gaseous MoMeCl4⁻, triplet, anion of: tetrachloro(methyl)molybdenum; B2GP-PLYP-D3(BJ)//ωB97X-D3(BJ) (remark: the singlet is spin-contaminated, so the true gap is probably about twice this); ΔE(triplet → singlet) excluding zero-point energy 0.38 eV
Mg3In (space group P63/mmc), r2SCAN structure; DFT-HSE06; average carrier speed at the Fermi level 11.1 ×10⁵ m/s
pair of neutral Ne and Se atoms in vacuum, lowest electronic state found, relative to the separate atoms; scalar-relativistic CCSD(T) (remark: not checked against measurements); interatomic potential energy U(r) at r = 2.8 Å 0.095 eV; interatomic potential energy U(r) at r = 3 Å 0.044 eV
Re3Ge7 (space group Cmcm), r2SCAN structure, axes a < b < c; DFT-PBEsol; areal ballistic conductance for transport normal to the (111) plane 0.152 ×10¹⁵ S/m²
tetragonal ZrO2 (P42/nmc) whose cation sites are 6.25% Al and 6.25% Gd and whose O sites are 3.12% vacant for charge compensation, stress-free, one quasi-random Zr28Al2Gd2O62 cell; DFT-HSE06 (remark: not checked against measurements); smallest pseudocubic lattice constant 5.074 Å; intermediate pseudocubic lattice constant 5.119 Å; longest pseudocubic lattice constant 5.137 Å
(Sc, Mo) co-doped rutile TiO2 with 2 Sc and 1 Mo on Ti sites in 8 formula units, lowest arrangement found, stress-free, space group Imm2; r²SCAN+rVV10 (remark: not checked against measurements); O weight at the valence band maximum (VBM) 0.99; CBM Mo fraction 0.41; CBM Ti fraction 0.40; CBM O fraction 0.17
bilayer of WSSe (Se-W-S from the bottom) on MoSSe (Se-Mo-S from the bottom) midway between AbA BcB and AbA CaC stacking, sites lettered from the bottom, anions in capitals, strained to a common lattice; r²SCAN+rVV10 (remark: not checked against measurements); total energy relative to the AbA BcB configuration 11.15 meV per unit cell; vertical separation between the closest atomic planes of neighboring layers 3.294 Å; electrostatic potential difference (vacuum above minus vacuum below) -1351.6 mV
formation of cyclo[CCH(O)CHCH2CHCH]* and H* from cyclo[CH(O)CHCH2CHCHCH]* on the Ir(211) facet; harmonic transition-state theory on r²SCAN+rVV10//rev-vdW-DF2 (remark: the same calculation in rev-vdW-DF2 missed its lab check on barriers); decadic logarithm of the forward rate coefficient in s⁻¹ at 200 °C 5.2; decadic logarithm of the forward rate coefficient in s⁻¹ at 300 °C 6.6; decadic logarithm of the forward rate coefficient in s⁻¹ at 400 °C 7.5; log₁₀(k_−1/s⁻¹), reverse step, per site with θ = 1 for each reacting adsorbate, T = 300 °C 4.5
near-interface Si dangling bond (three Si–O back bonds) in polar-face 4H-SiC/SiO2 after H addition, 4.6 Å into the amorphous SiO2 from interface 1, the Si face, (0001), of 4H-SiC against SiO2; HISS (remark: one site in one model; a lower structure may be missing; the same calculation in HSE06 missed its lab check); defect passivation energy (products minus reactants) for a molecular H2 reservoir, with E_F midway between the VBM and CBM of 4H-SiC -1.48 eV
gas-phase ligand-exchange reaction CuCl + Al(C2H5)3 → Cu(C2H5) + Al(C2H5)2Cl; transition-state theory with Eckart tunneling on PBE0-D3(BJ)//ωB97X-D3(BJ) (remark: not checked against measurements; in ωB97M-V at 300 °C it's limited by collisions, so only an upper bound; overstated, as the saddle lies below the reactants; the pair may be trapped as a complex); log10 of the high-pressure-limit rate constant (cm³ molecule⁻¹ s⁻¹) at 100 °C -9.5; log10 of the high-pressure-limit rate constant (cm³ molecule⁻¹ s⁻¹) at 200 °C -9.5; log10 of the high-pressure-limit rate constant (cm³ molecule⁻¹ s⁻¹) at 300 °C -9.4; log10 of the high-pressure-limit rate constant (cm³ molecule⁻¹ s⁻¹) at 400 °C -9.4
bare molybdenum(110), reaction Ru(tmm)(CO)3 → Ru(tmm)(CO)2* + CO* (Ru(tmm)(CO)3 = tricarbonyl(trimethylenemethane)ruthenium) at a full inhibitor layer of (dimethylamino)trimethylsilane (bound by SiMe3(NMe2) → SiC5H14N* + ½ H2; 2.0 per nm²), less one molecule per cell,, 1.54 nm² cell; optB88-vdW//r²SCAN+rVV10 (remark: not checked against measurements); energy of the adsorbed products relative to the separated reactants -4.47 eV
gas-phase dissociative electron attachment e⁻ + AlMe3(NMe3) → AlMe2(NMe3) + CH3⁻; B2GP-PLYP-D3(BJ)//ωB97X-D3(BJ) (remark: not checked against measurements); thermodynamic energy threshold E_thr at 0 K 3.68 eV
amorphous Si3N4 with surface densities of 4.3 NH2 and 4.3 NH per nm², reaction [C6H4N3]* + Hf(NMe2)4 → NMe2* + [C6H4N3]Hf(NMe2)3 (Hf(NMe2)4 = tetrakis(dimethylamido)hafnium) at a full inhibitor layer of benzotriazole (bound by benzotriazole + NH2* → C6H4N3* + NH3; 3.4 per nm²), 1.16 nm² cell; ωB97M-V//r²SCAN+rVV10 (remark: not checked against measurements; from a constrained structure, not a true saddle; its edge-sharing tetrahedra may be unusually reactive; one patch of a glass that a learned potential made; the slab has a lower form); transition-state energy referenced to the reactants at infinite separation 2.12 eV; barrier height measured from the adsorbed state 2.98 eV
4H-silicon carbide, Al-O pair (Al_Si–O_i), 4H polytype, charge -1, Cs symmetry; HSE06 at r²SCAN's lattice; bond length r(O–C) in the defect centre 1.403 Å
GaAs (gallium(III) arsenide) (space group F-43m), γ-line for a rigid shift of 1/2[1-10] on the (111) plane, in the shuffle set, with 2×10²⁰ free electrons per cm³; DFT-r2SCAN (remark: not checked against measurements); unstable stacking fault energy γ_usf with relaxation only normal to the slip plane 1282 mJ/m²; fraction of the full slip at which the generalized stacking fault energy peaks, relaxed only along the normal 0.5; peak restoring shear stress from the GSFE curve, normal-only relaxation 10.57 GPa
SiOH adsorbed on Si-terminated t-WSi2(112); rev-vdW-DF2; adsorbate net charge from Bader charge analysis 0.01 e; ΔΦ upon adsorption (1 adsorbate per 1.24 nm²) 0.04 eV; highest harmonic vibrational frequency of the adsorbate 3633 1/cm
SiBr4 adsorbed on a bare RuAl(110) slab, coverage 1.00 per nm², reacted: split into SiBr (on Ru), 2 × Br (on Al and Ru) and Br (on Ru), 3 Br-Si bonds opened; rev-vdW-DF2 (remark: the same calculation in r2SCAN+rVV10 missed its lab check; other products may be lower); reactive adsorption energy relative to the gas-phase molecule (negative = exothermic) -4.83 eV
pair of neutral Ca and Os atoms in vacuum, lowest electronic state found, relative to the separate atoms; scalar-relativistic Hartree-Fock (remark: not checked against measurements); interatomic potential energy U(r) at r = 0.7 Å 652.2 eV; interatomic potential energy U(r) at r = 0.8 Å 385.1 eV; interatomic potential energy U(r) at r = 0.9 Å 232.0 eV
N occupying the oxygen site in amorphous 10:1:1 In-Ga-Zn oxide, mean over sites; DFT-r2SCAN (remark: a learned potential made the glass; not checked against measurements, and a related check on crystals missed; a single hole may be bound too weakly); (+1/0) level's depth below the conduction band minimum 0.42 eV; (0/−1) level's depth below the conduction band minimum 0.12 eV; (+1/0) level relative to the valence band maximum 0.62 eV; (0/−1) level relative to the valence band maximum 0.91 eV
H3PO4-induced splitting of Si(OSiH3)(OH)F-OSiH3 (SiO2 model cluster) at its Si–O bond under aqueous conditions, 3 further explicit waters, etchant at 1 mol/L, associative path; LC-ωPBE-D3(BJ)/SMD//B3LYP-D4 (remark: this method missed its lab check); ΔG‡ at 25 °C (maximum rise in G from the reactants or any prior minimum) 54.9 kJ/mol; common logarithm of the transition-state theory (TST) rate per bond per second in 1 molar etchant at 25 °C 3.2
the reaction TiF4* → TiF3* + F* on Si-terminated C54-TiSi2(111) precovered with 8.8 Si per nm², 1.36 nm² cell; rev-vdW-DF2 (remark: this method puts whole depositions too far uphill); reaction energy relative to isolated adsorbed species, without coadsorbate interactions -0.03 eV
CuAl2 (space group I4/mcm), (100) surface, outer planes as cut: Al2/Al2/Cu2/Al2 at depths of 0.0/1.1/2.1/3.0 Å, axes: 6.0 × 6.0 × 4.9 Å; RPBE//rev-vdW-DF2 (remark: not checked against measurements); work function Φ 4.30 eV
reduced-density amorphous InGaZnO4 (ρ = 5.24 g cm⁻³), O atom (bonded to 1 In, 1 Ga and 1 Zn; 2.31 Å from the defect) at an O vacancy (charge +2; the missing O was bonded to 2 Ga and 2 Zn; nearest metals Zn at 1.8 Å, Zn at 2.5 Å, Ga at 2.5 Å, Ga at 2.6 Å and Zn at 3.5 Å); DFT-r2SCAN (remark: not checked against measurements; a learned potential made the glass; includes a lasting rearrangement of the glass; without the cell's charged background, about 0.2 eV higher per unit of positive charge; with the core hole its sign may differ); initial-state contribution to the O 1s binding energy shift from the average over O atoms in the defect-free film 0.53 eV; initial-state contribution to the O 1s binding energy shift, referenced to the same atom with no defect present 0.46 eV
gaseous Ga(vinyl), name: vinylgallium; ωB97M-V without VV10//ωB97X-D3(BJ) (remark: not checked against measurements); electronic contribution to the mean static polarizability 9.38 Å3